Calculated properties

Fe6Cu3PdNi2 [P4/mmm], -2.25% biaxial strain in the (001) plane, other dimensions held by GGA-PBEsol → ⟨d_NN⟩ 2.461 Å, shortest bond length from Ni to its first coordination sphere 2.451 Å, largest Ni–ligand distance in the first coordination shell 2.471 Å
Li₂MnCl₄ [I4̄], spins 120° spiral by GGA-PBEsol → ⟨d_NN⟩ 2.340 Å
La₃Pt₂Ge₂ [Immm], on the lattice of La3Ni2Ge2 by r2SCAN meta-GGA → ⟨d_NN⟩ 2.735 Å, mean Pt-site bond distance (CN = 3) 2.522 Å
Fe₃Co₃Pt₂ [Fmmm], -2.25% biaxial strain in the (010) plane, other dimensions held by GGA-PBEsol → ⟨d_NN⟩ 2.513 Å, shortest bond length from Fe to its first coordination sphere 2.513 Å, largest Fe–ligand distance in the first coordination shell 2.549 Å
HgCd₃Zn₄Te₈ [R3m], +1.2% shear strain between [0001] and [1-100] by HSE06 hybrid DFT → ⟨d_NN⟩ 2.706 Å, shortest bond length from Zn to its first coordination sphere 2.656 Å, largest Zn–ligand distance in the first coordination shell 2.719 Å
PtNi₂Pb₄ [R3̄m], on the lattice of PtNi2Sn4 by r2SCAN meta-GGA → ⟨d_NN⟩ 2.623 Å, average distance from the Pb site to its first coordination shell 2.863 Å
CoIn2TiO6 [R3], +2.25% biaxial strain in the (0001) plane, other dimensions held by GGA-PBEsol → ⟨d_NN⟩ 2.006 Å, shortest bond length from Ti to its first coordination sphere 1.912 Å, largest Ti–ligand distance in the first coordination shell 2.120 Å
hexalithium uranate (Li₆UO₆) [R3̄m], +3% uniaxial strain along [1-100], other dimensions held by r2SCAN meta-GGA → ⟨d_NN⟩ 1.965 Å, shortest bond length from U to its first coordination sphere 2.099 Å, largest U–ligand distance in the first coordination shell 2.105 Å
BaRhCoSnSi [Imm2], on the lattice of SrRhCoSnSi by GGA-PBEsol → ⟨d_NN⟩ 2.536 Å, mean Ba-site bond distance (CN = 22) 3.573 Å
BaZn₂As₂ [P3̄m1], +2% biaxial strain in the (0001) plane, other dimensions held by r2SCAN meta-GGA → ⟨d_NN⟩ 2.732 Å, shortest bond length from Zn to its first coordination sphere 2.584 Å, largest Zn–ligand distance in the first coordination shell 2.613 Å
Ag3TlZrS4 [P-43m], +1% biaxial strain in the (001) plane, other dimensions held by HSE06 hybrid DFT → ⟨d_NN⟩ 2.567 Å, shortest bond length from Ag to its first coordination sphere 2.651 Å, largest Ag–ligand distance in the first coordination shell 2.660 Å
CrFeIr₂ [Pmmm], +3% biaxial strain in the (001) plane, other dimensions held by GGA-PBEsol (remark: doubtful) → ⟨d_NN⟩ 2.653 Å, shortest bond length from Cr to its first coordination sphere 2.656 Å, largest Cr–ligand distance in the first coordination shell 2.729 Å
BaCuPb₂ [Cmcm], on the lattice of BaCuSn2 by GGA-PBEsol → ⟨d_NN⟩ 2.839 Å, average distance from the Pb site to its first coordination shell 2.742 Å
Sc3BiO7 [Cmcm], on the lattice of Y3BiO7 by r2SCAN meta-GGA → ⟨d_NN⟩ 2.133 Å, average distance from the Sc site to its first coordination shell 2.375 Å
Co₂AgAl₃ [P3m1], on the lattice of Co2CuAl3 by GGA-PBEsol → ⟨d_NN⟩ 2.525 Å, mean Ag-site bond distance (CN = 12) 2.688 Å
Cr₂O [Pbcn], on the lattice of Cr2N by GGA-PBEsol → ⟨d_NN⟩ 1.863 Å, mean O-site bond distance (CN = 6) 1.926 Å
austenitic FeNi₂Ga, spins tetrahedral by GGA-PBEsol → ⟨d_NN⟩ 2.455 Å
Zr4S2Se5Te [P3m1], -1.5% biaxial strain in the (0001) plane, other dimensions held by r2SCAN+D3(BJ) → ⟨d_NN⟩ 2.652 Å, shortest bond length from Te to its first coordination sphere 2.891 Å, largest Te–ligand distance in the first coordination shell 2.891 Å
Ti₂NiZn₅ [I4/mmm], +1% biaxial strain in the (110) plane, other dimensions held by r2SCAN meta-GGA → ⟨d_NN⟩ 2.629 Å, shortest bond length from Zn to its first coordination sphere 2.596 Å, largest Zn–ligand distance in the first coordination shell 2.880 Å
Pb₂B₂SiO₇ [P4̄2₁m], on the lattice of Ca2B2SiO7 by r2SCAN meta-GGA → ⟨d_NN⟩ 1.602 Å, mean Pb-site bond distance (CN = 8) 2.491 Å
Mg₂Cd₃ZnO₆ [P2/m], -1.5% uniaxial strain along [010], other dimensions held by r2SCAN meta-GGA → ⟨d_NN⟩ 2.097 Å
SrPd₂CdAl [I4̄m2], on the lattice of SrPd2GaAl by r2SCAN meta-GGA → ⟨d_NN⟩ 2.731 Å, mean Cd-site bond distance (CN = 4) 2.594 Å
Mn2N [Pnnm], +2% biaxial strain in the (001) plane, other dimensions held by r2SCAN meta-GGA → ⟨d_NN⟩ 1.966 Å, shortest bond length from N to its first coordination sphere 1.966 Å, largest N–ligand distance in the first coordination shell 2.024 Å
Ti₂SnN [P6₃/mmc], +2% biaxial strain in the (0001) plane, other dimensions held by r2SCAN meta-GGA → ⟨d_NN⟩ 2.339 Å, shortest bond length from N to its first coordination sphere 2.126 Å, largest N–ligand distance in the first coordination shell 2.126 Å